Simulation summary

ordered Zn0.5Cd0.5S [Pm, No. 6] by hybrid DFT (HSE06) -> CdS–ZnS mixing energy (R3m endmembers as reference) 13.57 meV atom⁻¹